First-principles data

Calculations on TaMn$_{4}$Al$_{3}$ in P4/mmm with HISS yield a density of electronic states g(E) within roughly 0.4 eV on either side of the Fermi level of 0.302 states/eV per atom, a spin polarisation of the electronic states near the Fermi level of -13.24 % and a largest single-site spin moment (m$_{max}$) of 3.883 μ_B.
Calculations on Mn replacing Pt (Mn$_{\mathrm{Pt}}$) in A15 Cr$_{3}$Pt (substitution level 1/8) with HSE06 (remark: doubtful: the cells may differ in a second way, such as a distortion that only some of them made, so their differences needn't come from the stated change) yield a density of electronic states g(E) within roughly 0.4 eV on either side of the Fermi level of 0.800 states/eV per atom.
With r2SCAN+rVV10, we obtain for La2Fe2GeSi in P4mm a density of electronic states g(E) within roughly 0.4 eV on either side of the Fermi level of 0.810 states/eV per atom.
Calculations on Ru replacing Ir (Ru$_{\mathrm{Ir}}$) in Ti$_{5}$TaIr$_{2}$ in P$\bar{4}$m2 (substitution level 1/8) with PBEsol yield a density of electronic states g(E) within roughly 0.4 eV on either side of the Fermi level of 1.174 states/eV per atom.
With OFR2, we obtain for CaTi2O4 in Cmcm a density of electronic states g(E) within roughly 0.4 eV on either side of the Fermi level of 0.423 states/eV per atom.
Calculations on ordered Ta$_{0.75}$Nb$_{0.25}$W in Pmmm with LDA yield a density of electronic states g(E) within roughly 0.4 eV on either side of the Fermi level of 0.692 states/eV per atom.
With BEEF-vdW, we obtain for V$_{2}$Te$_{3}$ in R$\bar{3}$ (remark: not the ground state) a density of electronic states g(E) within roughly 0.4 eV on either side of the Fermi level of 0.863 states/eV per atom, a spin polarisation of the electronic states near the Fermi level of 87.23 % and a largest single-site spin moment (m$_{max}$) of 2.120 μ_B.
Calculations on ScNiPt$_{3}$Au in R3m with LDA yield a density of electronic states g(E) within roughly 0.4 eV on either side of the Fermi level of 0.730 states/eV per atom.
Calculations on IrNi$_{3}$CuAl$_{5}$ in P4mm with OFR2 yield a density of electronic states g(E) within roughly 0.4 eV on either side of the Fermi level of 0.335 states/eV per atom.
Calculations on a neutral Pd vacancy defect (Va$_{\mathrm{Pd}}$) (site 3 of 4) in Ta$_{2}$VPd$_{9}$ in P4/mmm (24-atom host supercell) with vdW-DF2 (remark: not the ground state) yield a density of electronic states g(E) within roughly 0.4 eV on either side of the Fermi level of 0.888 states/eV per atom, a spin polarisation of the electronic states near the Fermi level of 43.86 %, a total spin magnetic moment of the cell of 6.091 μ_B and a largest single-site spin moment (m$_{max}$) of 2.199 μ_B.
Calculations on Cu2InO4 in I41/a with LDA yield a density of electronic states g(E) within roughly 0.4 eV on either side of the Fermi level of 0.480 states/eV per atom and a largest single-site spin moment (m$_{max}$) of 0.000 μ_B.
Calculations on WCrB in Pnma with rMGGAC yield a density of electronic states g(E) within roughly 0.4 eV on either side of the Fermi level of 0.608 states/eV per atom.
With r2SCAN, we obtain for Fe replacing Mn (Fe$_{\mathrm{Mn}}$) in Zr$_{2}$TiMnS$_{6}$ in R3 (substitution level 1/4) (remark: doubtful) a density of electronic states g(E) within roughly 0.4 eV on either side of the Fermi level of 0.413 states/eV per atom, a spin polarisation of the electronic states near the Fermi level of -26.38 %, a total spin magnetic moment of the cell of 16.35 μ_B and a largest single-site spin moment (m$_{max}$) of 4.097 μ_B.
Calculations on CoAsS in Pmn2$_{1}$ with r2SCAN yield a density of electronic states g(E) within roughly 0.4 eV on either side of the Fermi level of 0.086 states/eV per atom.
Calculations on Hf$_{3}$Zr$_{4}$TiN$_{8}$ in Cm with HISS yield a density of electronic states g(E) within roughly 0.4 eV on either side of the Fermi level of 0.283 states/eV per atom.
Calculations on a neutral W vacancy defect (Va$_{\mathrm{W}}$) (site 4 of 4) in VW$_{4}$CN$_{4}$ in P3m1 (40-atom host supercell) with BLYP yield a density of electronic states g(E) within roughly 0.4 eV on either side of the Fermi level of 0.347 states/eV per atom.
With optB88-vdW, we obtain for As replacing Se (As$_{\mathrm{Se}}$) (site 1 of 7) in TaMo$_{3}$Se$_{7}$Te in P1 (substitution level 1/14) a density of electronic states g(E) within roughly 0.4 eV on either side of the Fermi level of 0.477 states/eV per atom.
Calculations on Ta substituting for Zr in Zr2Pd9Al in P4/mmm (1 in 4) with PBEsol yield a density of electronic states g(E) within roughly 0.4 eV on either side of the Fermi level of 0.177 states/eV per atom.
Calculations on Ge substituting for Al in Ba2ZnAl in R3m (1 in 7) with vdW-DF2 yield a density of electronic states g(E) within roughly 0.4 eV on either side of the Fermi level of 1.118 states/eV per atom.
With optPBE-vdW, we obtain for the neutral H interstitial (H$_{\mathrm{i}}$) in SnGe$_{5}$Si$_{8}$ in R3m (42-atom host supercell) a density of electronic states g(E) within roughly 0.4 eV on either side of the Fermi level of 0.077 states/eV per atom.
With r2SCAN, we obtain for Ca$_{2}$Ir$_{4}$Ga$_{3}$Sn in P$\bar{4}$m2 a density of electronic states g(E) within roughly 0.4 eV on either side of the Fermi level of 0.390 states/eV per atom.
With optB88-vdW, we obtain for TiCoAl$_{4}$ in Amm2 a density of electronic states g(E) within roughly 0.4 eV on either side of the Fermi level of 0.561 states/eV per atom.
Calculations on neutral antisite Cu on the vanadium sublattice (Cu$_{\mathrm{V}}$) (site 3 of 5) in V$_{12}$CuGe$_{3}$ in Pmmm (32-atom host supercell) with PBEsol yield a density of electronic states g(E) within roughly 0.4 eV on either side of the Fermi level of 1.195 states/eV per atom.
With BEEF-vdW, we obtain for Ta$_{5}$MoN$_{6}$ in P31m a density of electronic states g(E) within roughly 0.4 eV on either side of the Fermi level of 0.322 states/eV per atom.
With HSE06, we obtain for Y$_{6}$In$_{5}$Ga in Cmmm a density of electronic states g(E) within roughly 0.4 eV on either side of the Fermi level of 0.442 states/eV per atom.
Calculations on Ti$_{7}$AlO$_{12}$ in P1 with PBEsol yield a density of electronic states g(E) within roughly 0.4 eV on either side of the Fermi level of 0.567 states/eV per atom, a spin polarisation of the electronic states near the Fermi level of 15.64 % and a largest single-site spin moment (m$_{max}$) of 0.554 μ_B.
Calculations on ordered Ba$_{0.5}$Sr$_{0.25}$Ca$_{0.25}$ in Cm with rev-vdW-DF2 yield a density of electronic states g(E) within roughly 0.4 eV on either side of the Fermi level of 1.330 states/eV per atom.
With r2SCAN+SOC, we obtain for a neutral Sb vacancy defect (v$_{\mathrm{Sb}}$) in AuAgSb in F$\bar{4}$3m (24-atom host supercell) a density of electronic states g(E) within roughly 0.4 eV on either side of the Fermi level of 0.359 states/eV per atom.
With PBEsol, we obtain for WRh$_{3}$ in P6$_{3}$/mmc a density of electronic states g(E) within roughly 0.4 eV on either side of the Fermi level of 0.688 states/eV per atom.
With r2SCAN, we obtain for a neutral Zr vacancy (14-fold site) in Zr6MnIn2 in P-62m (27-atom cell) a density of electronic states g(E) within roughly 0.4 eV on either side of the Fermi level of 0.955 states/eV per atom.
With mBEEF, we obtain for a neutral Ca vacancy defect (v$_{\mathrm{Ca}}$) in ordered Sr$_{0.5}$Ca$_{0.5}$Ga$_{2}$ in F$\bar{4}$3m (48-atom host supercell) (remark: doubtful) a density of electronic states g(E) within roughly 0.4 eV on either side of the Fermi level of 0.525 states/eV per atom.
With PBEsol, we obtain for a neutral Zr vacancy defect (v$_{\mathrm{Zr}}$) (site 3 of 3) in ordered Hf$_{0.25}$Zr$_{0.75}$P in P3m1 (32-atom host supercell) a density of electronic states g(E) within roughly 0.4 eV on either side of the Fermi level of 0.352 states/eV per atom.